Simulation summary

When BaCu3In (I4mm) is calculated with PET-OMat-S (machine-learned potential), the highest zone-centre vibration of the computed cell is 161.4 cm⁻¹.
We ran r2SCAN on Sc4SbTe4 (C2/m) and found that its lattice constant a is 13.81 Å, its lattice constant b is 4.140 Å, its lattice constant c is 10.19 Å, its density is 5.347 g/cm³, its mean distance to the nearest neighbour is 2.914 Å and its β of the conventional cell is 120.1 °.
When the (0001) surface of Ti3Mo2 (R-3m) (9.1 Å film) is calculated with HSE06 (remark: doubtful: it includes the strain energy of another functional's geometry), the surface energy is 2.58 J/m².
We ran r2SCAN on a neutral Nb-on-Ta antisite (Nb_Ta) (site 2 of 2) in VNb3Ta2C3 (P3m1) (36-atom supercell) and found that its mean outward shift of the defect site's first shell of neighbours is 0.010 Å and its largest shift of a host atom is 0.010 Å.
We ran HSE06+D3(BJ) on a neutral Zr vacancy in ZrNbTe4 (C2/m) (36-atom cell, from the pure elements) (remark: doubtful: it includes the strain energy of another functional's geometry) and found that its formation energy is 4.46 eV.
We ran vdW-DF3-opt2 on a (100) film of KNa2VO4 (about 14 Å thick (on the ordered crystal's own axes), with Se for the outermost O) and found that its electron affinity is 4.61 eV.
When a neutral Te-on-Si antisite (site 1 of 2) in La5Si2Te (Fmmm) (32-atom cell) is calculated with HSE06, the density of states within about 0.4 eV of the Fermi level is 0.944 states/eV per atom.
When the (100) surface of NiPd2Pt2Fe4 (C2/m) (16.1 Å slab) is calculated with HSE06 (remark: doubtful: it includes the strain energy of another functional's geometry), the surface energy is 1.88 J/m².